Calculated properties

HSE06 run on LaZrSbO6 (P-31c) finished: high-frequency dielectric constant = 3.67, refractive index (RI) = 1.92, optical anisotropy Δn = 0.127, R (below Eg) = 0.099, high-frequency polarizability α∞ = 14.7 Å³ per formula unit
r²SCAN run on KGaH3BP2O10 (#15) (remark: has imaginary modes) finished: high-frequency dielectric constant = 2.59, refractive index (RI) = 1.61, optical anisotropy Δn = 0.042, R (below Eg) = 0.055, high-frequency polarizability α∞ = 15.3 Å³ per formula unit, max. polar LO freq. = 3634 1/cm